DFT results

Formula; Space group; System; measured; Functional; Result
monoclinic ordered CsNa₀.₅Li₀.₅ZnO₂; Cm; -; -; AM05; computed minimum direct band gap 2.018 eV
A15 Cr₃Pt; Pm-3n; at 1.5 GPa; -; DFT-HSE06; computed band gap 0.00 eV
tetragonal NbNi; P4/nmm; -; NbNi (phase not stated): formation enthalpy = -45.2 kJ/mol; DFT-r2SCAN; E_form -0.14 eV atom⁻¹
rhombohedral Ti₂InC; R3m; -; -; PET-OMat-S (machine-learned potential); E_form -0.69 eV atom⁻¹